compound, space group, system, method, remark, result
GaSb(110) (clean surface), -, "etch step *SbH + HCl(g) → Cl (on 1 Ga) + *SbH-H (HCl splitting its H-Cl bond; once the site has reacted with 1 HCl), 1.58 nm² cell", rev-vdW-DF2//r2SCAN+rVV10, not checked against measurements, energy barrier from the adsorbed reactants to the transition state 0.69 eV; TS energy relative to isolated reactants 0.12 eV; reverse activation barrier 0.54 eV
β-Si3N4(0001) slab terminated by 6.0 NH2 and 6.0 NH per square nanometer of surface, -, "surface N atom (bonded to H and Si, and to Si of the adsorbate; donating an H bond to N; level with the adsorbate-free surface's top heavy atom) beside the adsorbed product of the step N-SiH2Cl* + N2H4 → N-SiH2(NHNH2)* + HCl (earlier: SiH2Cl2 binds at N-H and loses Cl as HCl), coverage 0.67 per nm²", HSE06 ΔSCF on r2SCAN+rVV10 geometries, "its lab check passed, but had no case like this; the product may have lower forms", "EB(N 1s) (adsorbate-free surface E_vac = 0, calibrated to one experimental line) 401.49 eV; N 1s binding energy shift relative to the substrate peak 1.06 eV"
"aluminum and tungsten co-doped o-HfO2 (Pbcn), dopant contents 12.5% Al and 6.25% W of cation sites", -, "stress-free, one quasi-random Hf26Al4W2O64 cell", HSE06 on r2SCAN+rVV10 geometries, not checked against measurements, "HOMO offset relative to the polar orthorhombic Pca2_1 phase, with levels aligned at the anions -0.07 eV; ΔEC relative to the polar Pca21 phase (aligned at the anions) 0.15 eV"
amorphous In-Zn oxide (In:Zn = 5:1), -, "In atom (neighbours O at 2.07, 2.14, 2.15, 2.15 and 2.19 Å; nearest metal Zn at 3.02 Å; 2.54 Å from the defect) at an O vacancy (charge +2; the missing O was bonded to 2 In and 1 Zn; nearest metals Zn at 2.1 Å, In at 2.5 Å, In at 2.5 Å, Zn at 2.6 Å and In at 3.4 Å)", DFT-r2SCAN, "not checked against measurements; a learned potential made the glass; without the cell's charged background, about 0.2 eV higher per unit of positive charge; with the core hole its sign may differ", initial-state ΔBE(In 1s) vs. the In mean in the defect-free film 0.05 eV; initial-state In 1s core-level binding energy shift relative to the same atom in the defect-free structure 0.52 eV
[Cr(H3SiO4)(OH)(H2O)4]⁺ cation in water, -, "octahedral, quartet, ligand bound by 1 O, protonated at O ×3; ligand, in any protonation state: silicate", B3LYP-D4/C-PCM with no outer waters, -, Cr–O bond distance to the ligand 1.904 angstrom; Cr–O(hydroxide) bond distance 1.893 angstrom; length of the shortest Cr–OH₂ bond 2.042 angstrom; longest Cr–water bond distance 2.085 angstrom
wurtzite AlN, P63mc, "Zn at the Al position (Zn_Al), charge 0, spin 1/2, about C3v symmetry, nucleus: Al with 4 N at 1.85 to 1.91 Å, 3.76 Å from the atom with the most spin, mean of 6 alike", DFT-HSE06, the isotropic part lacks core polarization, ²⁷Al isotropic hyperfine coupling constant -2.12 MHz; ²⁷Al dipolar hyperfine coupling b (A∥ = a_iso + 2b) 0.28 MHz
"Ge(100)-(2×1), with one SH and one H on each dimer, and every SH on the same side of the row", -, "etch step (*Ge)2(*GeH)Ge(SH) + HBr(g) → (*Ge)2(*GeH)GeBr + H2S(g) (HBr replacing SH), at the Ge that starts bonded to S at 2.27, Ge at 2.45, Ge at 2.46 and Ge at 2.51 Å, whose 2.27 Å bond breaks, 1.28 nm² cell", r2SCAN+rVV10, "its k-points omit Γ, so the gap may be too wide", "energy of the highest occupied state of the initial slab, referenced to vacuum -5.39 eV; lowest unoccupied level of the slab relative to the vacuum level before reaction -4.02 eV; highest occupied eigenvalue of the reacted slab, referenced to the vacuum level, with no gas-phase products present -5.47 eV"
near-surface diffusion of O deeper into Al/Ru-terminated RuAl(110), -, "the most weakly bound atom of an adsorbed layer of 10.5 O atoms/nm² (8 per cell), with the others left on the surface, from its most stable site up to 2.15 Å deep to that 2.15 to 4.3 Å deep", BEEF-vdW on rescaled rev-vdW-DF2 geometries, not checked against measurements, overall energy barrier without zero-point correction 1.83 eV
"hydroxylated monoclinic HfO2(-111) slab carrying 2.3 terminal OH groups, 2.3 bridging OH groups and 2.3 H2O molecules per square nanometer of surface", -, "surface Hf atom (bonded to 6 O, and to N of the adsorbate; 1.9 Å below the adsorbate-free surface's top heavy atom) beside the adsorbed product of the step O-H* + SiH2(NEt2)2 → O-SiH2(NEt2)* + HNEt2, coverage 0.76 per nm²", HSE06 ΔSCF on r2SCAN+rVV10 geometries, "its lab check passed, but had no case like this; its calibration, in a metal, may not carry over; the product may have lower forms; less sure for a transition metal in a compound", "EB(Hf 4f7/2) (adsorbate-free surface E_vac = 0, calibrated to one experimental line) 21.22 eV"
C on O's site near the interface of amorphous SiO2 on amorphous InGaZnO4, -, 1.7 Å into the amorphous InGaZnO4 from interface 1, DFT-HSE06, one site in one model; a metastable level; includes a wider rearrangement of the stack; an unsure charge correction; this method missed its lab check, (+5/+4) charge transition level above the a-InGaZnO4 VBM 1.15 eV
overall deposition reaction Mo(C6H6)2(g) + 2 SiH3CH3(g) → MoSi2(s) + 2 C6H6(g) + C2H4(g) + 4 H2(g), -, -, ωB97M-V with measured sublimation enthalpies and rev-vdW-DF2's formation energy of the solid, this method missed its lab check, enthalpy change of the reaction at 298 K -2.06 eV
adsorbate-free Ni(111) surface, -, "ordered monolayer of the phosphonic acid C12H24F3O3P (R-PO(OH)2 → RPO3H* + ½ H2, R = 12,12,12-trifluorododecyl), 3.21 molecules per nm², 1 per cell", r2SCAN+rVV10 on rev-vdW-DF2 geometries, this kind of calculation missed its lab check; such changes were mostly too negative, work function change upon coating -0.70 eV
surface-hydroxylated (0001) α-Al2O3 (areal density of bridging OH = 15.3 nm⁻²), -, "C atom (bonded to 3 H and Al; C-Al 2.03 Å) of intact adsorbed Al2Me6, coverage 0.73 per nm²", PBEsol ΔSCF on r2SCAN+rVV10 geometries, "its lab check passed, but had no case like this; partly dissociated, with a bond stretched by over 18%", "EB(C 1s) (adsorbate-free surface E_vac = 0, calibrated to one experimental line) 288.04 eV"
gaseous GaMe2(NMe2), -, name: (dimethylamido)dimethylgallium, binary-encounter-Bethe (BEB) theory on Hartree-Fock orbitals with an ωB97M-V threshold, this method missed its lab check, peak electron-impact TICS 16.9 Å²
a-InGaZnO4 (cooling rate 3 K/ps), -, "In atom (with a share of the trapped electrons; neighbours O at 2.09, 2.17 and 2.18 Å; nearest metal In at 2.84 Å; 2.15 Å from the defect) at an O vacancy holding one H (charge -1; as H on metal; the missing O was bonded to 2 In and 2 Zn; nearest metals In at 1.7 Å, Zn at 1.9 Å, In at 2.1 Å, Zn at 2.4 Å and Ga at 3.4 Å)", HSE06 ΔSCF on r2SCAN geometries, "not checked against measurements; a learned potential made the glass; it may ionize in a larger cell; metals trap two of the electrons, and in HSE06 such forms are almost never as stable as charge +1; without the cell's charged background, about 0.2 eV higher per unit of positive charge", In 3d core-level binding energy shift relative to the In average in the defect-free film -0.48 eV
gas-phase reaction CH3C(CH2)NH2 → CH2C(CH2)NH2 + H, -, -, a collision-limit estimate on CCSD(T)//PBE0-D3(BJ) with Lindemann falloff, not checked against measurements; the program warned about an electronic state, "log10 of an upper bound on the rate constant in s⁻¹ at 300 °C, in 100 Pa of N2 -17.6"
the reaction Ru(hfac)2(CO)2(g) + SiH(CH3)3(g) → Ru(s) + SiH3OC(CF3)(CHC(CF3)(O))(g) + Hhfac(g) + 3/2 C2H4(g) + 2 CO(g), -, "Hhfac: hexafluoroacetylacetone (enol), hfac: hexafluoroacetylacetonate", ωB97M-V with measured sublimation enthalpies, this method missed its lab check, enthalpy change of the reaction at 298 K 3.35 eV
the fifth transition state in the aqueous cleavage of the Si-N bond of SiF3-NHSiH3 (a cluster model of silicon nitride) by H3PO4, -, "6 further explicit waters, etchant at 1 mol/L, associative path; at this point: Si-N breaks", B3LYP-D4/C-PCM, -, distance between the central Si and the leaving N 3.121 angstrom; imaginary frequency (absolute value) 71 1/cm
"the second intermediate in the aqueous cleavage of the Ge-Si bond of Ge(OH)2-Si on an edge of a ten-atom cage cut from silicon and capped with H, as on a (100) face, with Si elsewhere (a cluster model of SiGe) by F⁻", -, "3 further explicit waters, etchant at 1 mol/L, associative path; at this point: with the bond broken and a new group on the center", B3LYP-D4/C-PCM, -, distance between the central Ge and the leaving Si 4.238 angstrom; internuclear separation R(Ge–F) of the new bond 1.796 angstrom; angle between the newly formed bond and the leaving-group bond 142 °
tetragonal PbTiO3, P4mm, Pt on Pb's site, DFT-HSE06, "spin-orbit coupling matters here, and is left out; less sure for a partly filled d or f shell; a charge may not be stable; the host's gap is unsure", ε(4+/+) − Ev 0.02 eV; Ec − ε(4+/+) 3.10 eV
CoH(PF3)3 adsorbed on Co/Si-terminated CoSi(100) precovered with 15.4 Si per nm², -, 1.56 nm² cell, RPBE//rev-vdW-DF2, the same calculation in rev-vdW-DF2 missed its lab check on clean surfaces; the layer is metastable; the clean surface was searched harder than the layer, change in adsorption energy relative to the clean surface (positive = weaker binding) 0.37 eV
Ga vacancy with added 3 H near the interface of Si3N4 on the polar faces of Al0.25Ga0.75N, -, "3.2 Å into the Al0.25Ga0.75N from interface 1, the metal face, (0001), of Al0.25Ga0.75N against Si3N4", DFT-r2SCAN, one site in one model; not checked against measurements, binding energy (positive if bound) relative to 3 separate atoms of interstitial H 5.8 Å into the Al0.25Ga0.75N (Fermi level at mid-gap of Al0.25Ga0.75N) 7.46 eV; binding energy (positive if bound) relative to 3 separate atoms of interstitial H 5.8 Å into the Al0.25Ga0.75N (Fermi level at the CBM of Al0.25Ga0.75N) 6.36 eV
SrHfO3 in the perovskite structure with 1 H_i and 1 Hf-site Al per 8 f.u., -, "lowest arrangement found, stress-free, space group P1, pseudocubic axes a ≤ b ≤ c", r2SCAN+rVV10, this method missed its lab check, Δε_soft/ε_ion along a 0.07
Si(001) with an overlayer of HfO2, -, Si atom (bonded to 1 O at 1.68 Å and 2 Si at 2.41 Å; 2.2 Å from the defect's centre; 0.2 Å into the Si from the interface) at an O vacancy with added 2 H (charge +2; 1.4 Å into the amorphous HfO2 from the interface) in a stack, PBEsol ΔSCF on HSE06 geometries, atoms' shifts narrowly missed their lab check; one small model of the interface; the passivant doesn't stay bonded at the defect; the frozen core made Si's shifts 12% too large in test molecules, "Si 2p core-level binding-energy shift ΔEB from the average peak position inside the pristine silicon 1.12 eV; Si 2p initial-state shift with respect to the average binding energy in the interior of the silicon without the defect 0.98 eV; total minus initial-state Si 2p binding energy shift, both relative to the interior average of the defect-free Si 0.14 eV"
"initially bare NiSi(010), in the setting Pnma, whose b is the shortest axis, after adsorbing 10.6 N per nm²", -, "removal of one surface atom as Ni(g), 1.13 nm² cell", RPBE//r2SCAN+rVV10, "not checked against measurements; a rebuilt layer, which a real surface needn't reach; an upper bound; the starting surface has a lower form", "ΔE_removal at the most favorable site found, with any ligands drawn from the surface 4.53 eV"
amorphous form of Ga2O3, -, "O atom (bonded to 3 Ga; 3.81 Å from the defect) at an O vacancy (charge +2; the missing O was bonded to 2 Ga; nearest metals Ga at 2.5 Å, Ga at 2.9 Å, Ga at 3.2 Å, Ga at 3.4 Å and Ga at 3.6 Å)", DFT-r2SCAN, "not checked against measurements; a learned potential made the glass; includes a lasting rearrangement of the glass; without the cell's charged background, about 0.2 eV higher per unit of positive charge; with the core hole its sign may differ", initial-state ΔBE(O 1s) vs. the O mean in the defect-free film 0.37 eV; initial-state O 1s core-level binding energy shift relative to the same atom in the defect-free structure -0.02 eV
pair of (001) TiN electrodes separated by amorphous HfO2 and amorphous SiO2 (stack enriched in O by 1.7 atoms/nm²), -, "N on O's site (2.1 Å into the amorphous SiO2 from the electrode's outer plane; nearest its centre are N at 0.0 Å, Si at 1.7 Å and Ti at 1.7 Å) in a stack", PBEsol on r2SCAN geometries, "atoms' shifts narrowly missed their lab check; one small model of the interface; the stack has a lower, rebuilt form", "defect-induced Si 2p BE shift in the initial-state approximation (one atom, 1.7 Å from the defect center) -0.57 eV; defect-induced Ti 2p BE shift in the initial-state approximation (one atom, 1.7 Å from the defect center) -1.33 eV; change in O 1s binding energy on introducing the defect (initial-state model, 3-atom average at 2.7 Å from the defect centre) -0.22 eV; defect-induced N 1s BE shift in the initial-state approximation (one atom, 2.9 Å from the defect center) -0.13 eV; defect-induced N 1s BE shift in the initial-state approximation (one atom, 3.0 Å from the defect center) -0.15 eV; defect-induced N 1s BE shift in the initial-state approximation (one atom, 3.1 Å from the defect center) -0.12 eV"
bare Pd(111), -, "N atom (in NH2; bonded to 2 H, and to 2 Pd of the surface) of the adsorbed product of the step NH3 → NH2* + H* (NH3 dissociates at a bond to H), coverage 0.95 per nm²", r2SCAN on r2SCAN+rVV10 geometries, the product may have lower forms, "Bader effective charge of nitrogen in the ground state -1.06 e; QTAIM charge of N in the presence of the core hole, including the hole's charge -1.17 e; extra electrons in the adsorbate's Bader volumes with the core hole relative to the ground state (overestimate of charge transfer) 0.70"
relaxed-Si0.25Ge0.75(001)/SiO2 heterostructure, -, Ge atom (bonded to 2 Si at 2.45 to 2.46 Å and 1 Ge at 2.54 Å; 0.0 Å from the defect's centre; 0.7 Å into the Si0.25Ge0.75 from the interface) at a Ge dangling bond (backed by two Si and one Ge) (charge -1; 0.7 Å into the Si0.25Ge0.75 from the interface) in a stack, PBEsol ΔSCF on HSE06 geometries, atoms' shifts narrowly missed their lab check; one small model of the interface; the alloy is an ordered stand-in, "defect-induced shift in the Ge 2p binding energy of the same atom -1.22 eV; Ge 2p chemical shift due to initial-state effects, relative to the same atom in the defect-free system -1.11 eV; final-state (screening) contribution to the Ge 2p binding energy shift relative to the same atom in the defect-free structure -0.11 eV"
amorphous In-Ga-Zn oxide (In:Ga:Zn = 1:1:2), -, "O atom (bonded to 3 In and 1 Ga at 1.89 to 2.39 Å), defect-free, quenched sample 7", r2SCAN with semicore states, such values missed their lab check; a learned potential made the glass, ¹⁷O quadrupole coupling C_Q (eQV_zz/h) 2.12 MHz
bare GaN(10-10), -, "ordered monolayer of the alcohol C18H38O (R-OH → RO* + H*, R = octadecyl, H* on a surface anion), 4.06 molecules per nm², 2 per cell", r2SCAN+rVV10 on rev-vdW-DF2 geometries, this kind of calculation missed its lab check; such changes were mostly too negative, WF shift vs. uncoated substrate (flat-band vacuum-level step) -0.28 eV
zinc-blende GaAs, -, "complex formed by a Ga-site vacancy and Si at the Ga position (V_Ga–Si_Ga), charge 0, Cs symmetry, local vibrational mode: the highest of 3", DFT-r2SCAN, the ground state's spin is unsure, mode kinetic energy fraction on the defect Si 0.82; fraction of the mode's kinetic energy on one As atom 2.37 Å from the defect Si atom 0.11; fraction of the mode's kinetic energy on one As atom 2.41 Å from the defect Si atom 0.05; angle between ⟨110⟩ and the displacement of the defect Si atom 7 °